formula  space group  method  remark  relative total energy (R3c phase taken as zero) [meV atom⁻¹]
LiTaO3 (lithium metatantalate)  No. 63  WC  doubtful: it includes the strain energy of another functional's geometry  209.3